Mg<sub>2</sub>Pd<sub>3</sub>Zn (space group P4/mmm), (110) facet, slab thickness = 8.4 Å | LDA (remark: doubtful) | DOS near E<sub>F</sub> (about ±0.2 eV): 0.350 states/eV per atom
PbSSeSn (space group R-3m) | rMS-RPBEl (remark: doubtful: it includes the strain energy of another functional's geometry) | E<sub>f</sub>: -0.36 eV/atom
CdMgSSe<sub>2</sub>Zn (space group C2) | PBEsol | directional harmonic mean hole mass ⟨1/m<sub>h</sub>*⟩⁻¹: 0.339 m0 | Voigt–Reuss–Hill shear modulus: 18.79 GPa | Hill-averaged Young's modulus: 50.84 GPa | highest Gamma-point phonon wavenumber of the calculated cell: 339.5 cm-1 | formation energy referenced to the Imm2 phases of MgCdZnS<sub>3</sub> and MgCdZnSe<sub>3</sub>: 7.004 meV per atom | Poisson's ratio (Hill): 0.353
PdZrWSe6 (space group Cm) | rVV10 | average volume per atom: 23.0 A^3/atom
hexagonal Ni<sub>3</sub>Sn, silver on the tin site, 1 out of 6 | LDA (remark: doubtful: it includes the strain energy of another functional's geometry) | substitution energy: 1.70 eV
CuMg<sub>3</sub>Rh<sub>2</sub> (space group P4/mmm) | r2SCAN | average volume per atom: 14.8 A^3/atom
MoS<sub>3</sub>Se<sub>5</sub>W<sub>3</sub> (space group Pm), niobium on the molybdenum site, 1 out of 4 | r2SCAN+rVV10 | substitution energy: -0.76 eV
Pb<sub>8</sub>S<sub>6</sub>SeTe (space group P2/m), bismuth on the lead site (site 3 of 4), 1 out of 16 | BLYP (remark: doubtful: it includes the strain energy of another functional's geometry) | substitution energy: 1.25 eV
CdHg<sub>6</sub>S<sub>8</sub>Zn (space group P-42m), neutral vacant sulfur site (next to 3 Hg and 1 Zn), supercell of 32 atoms | HISS | calculated max. energy gap near E<sub>F</sub>: 1.885 eV | calculated energy gap between occupied and unoccupied states: 1.885 eV
Fe<sub>3</sub>Ni<sub>13</sub> (space group P-6m2), palladium on the nickel site (next to 12 Ni), 1 out of 39 | MACE-MPA-0 (machine-learned potential) | substitution energy: 0.22 eV
BrCl<sub>3</sub>Cs<sub>2</sub>Sn (space group I4mm), (100) facet, slab thickness = 11.0 Å | HSE06 | calculated E<sub>gap</sub>: 3.13 eV
NbNi<sub>4</sub>Si<sub>4</sub>Ta<sub>3</sub> (space group Pm) | PBEsol | polycrystalline longitudinal elastic wave velocity v<sub>l</sub>: 6.010 km s⁻¹ | polycrystalline transverse sound velocity: 3.184 km s⁻¹ | θ<sub>D</sub>^el: 448.6 K
Cd<sub>3</sub>Mg<sub>3</sub>O<sub>8</sub>Zn<sub>2</sub> (space group Amm2) | r2SCAN | calculated max. energy gap near E<sub>F</sub>: 1.105 eV | calculated energy gap between occupied and unoccupied states: 1.105 eV
Fe3Co2Ni (space group P3m1), (11-20) surface, 4.9 Å film | PET-OMat-S (machine-learned potential) (remark: not the ground state) | surface energy: 2.40 J m⁻²
CuSbSr (space group P6<sub>3</sub>/mmc) | PBEsol | average volume per atom: 25.2 A^3/atom
HgPb<sub>2</sub>S<sub>5</sub>Sn<sub>2</sub> (space group Cm), (010) facet, slab thickness = 8.3 Å | HISS+SOC | ionization potential: 5.27 eV
C<sub>8</sub>Ta<sub>5</sub>Ti<sub>3</sub> (space group C2/m), neutral vacant carbon site (site 2 of 3), 32-atom supercell, referenced to the pure elements | HSE06 (remark: doubtful: it includes the strain energy of another functional's geometry) | formation enthalpy: 0.78 eV
CGeSi (space group I-4m2), (100) facet, slab thickness = 10.0 Å | PET-OMat-S (machine-learned potential) | surface energy: 1.14 J m⁻²
LaHfNbN3 (space group P21/m) | r2SCAN+SOC | DOS near E<sub>F</sub> (about ±0.4 eV): 0.312 states/eV per atom
OZn<sub>2</sub>Zr<sub>3</sub> (space group P4<sub>1</sub>32), (001) facet, slab thickness = 7.2 Å | r2SCAN | surface energy: 1.79 J m⁻²
TiNiSnS3 (space group P21/m) | r2SCAN+rVV10 | E<sub>f</sub>: -0.96 eV/atom
body-centered cubic V, (111) facet, slab thickness = 12.0 Å | HSE12 | work function Φ: 3.99 eV; vs measured: V (Im-3m): work function 4.12 eV (thermionic)
hexagonal Si<sub>2</sub>Y, antimony on the silicon site, 1 out of 24 | HSE06 (remark: doubtful: it includes the strain energy of another functional's geometry) | substitution energy: 1.14 eV
S<sub>2</sub>Sc<sub>2</sub>Se (space group Immm), (100) facet, slab thickness = 7.4 Å | GAM (remark: doubtful: it includes the strain energy of another functional's geometry) | surface energy: 0.71 J m⁻²
CuPt<sub>6</sub>Sb (space group P4/mmm) | PBEsol | DOS near E<sub>F</sub> (about ±0.4 eV): 0.729 states/eV per atom
CaP<sub>2</sub>Zr (space group R3m) | PET-OMAD-S (machine-learned potential) | elastic constant C<sub>44</sub>: 41.80 GPa | Poisson's ratio (Hill): 0.298 | polycrystalline longitudinal elastic wave velocity v<sub>l</sub>: 5.889 km s⁻¹ | polycrystalline transverse sound velocity: 3.157 km s⁻¹ | θ<sub>D</sub>^el: 380.5 K
CoPS (space group Pca2<sub>1</sub>) | PBEsol | lowest optical-branch frequency at the BZ center (negative for an imaginary mode): 203.0 cm-1
AtFr (space group Pm-3m), neutral vacant astatine site, supercell of 32 atoms | RS-DDH (remark: doubtful: the k-mesh, or the interpolation on it, may be too coarse) | calculated max. energy gap near E<sub>F</sub>: 3.010 eV
HgS<sub>3</sub>Sn<sub>2</sub> (space group I4/mmm) | LDA (remark: doubtful: it includes the strain energy of another functional's geometry) | E<sub>f</sub>: -0.37 eV/atom
Ir<sub>3</sub>Ru (space group C2/m), nickel on the iridium site (site 3 of 3), 1 out of 24 | r2SCAN | substitution energy: 0.34 eV
Cd<sub>2</sub>MgO<sub>3</sub> (space group Cmc2<sub>1</sub>) | PBEsol | cell length a: 10.51 Å | b: 6.061 Å | lattice parameter c: 5.464 Å
As<sub>4</sub>In<sub>7</sub>P<sub>3</sub> (space group R3), germanium on the arsenic site (site 2 of 2), 1 out of 8 | r2SCAN (remark: doubtful) | substitution energy: 1.54 eV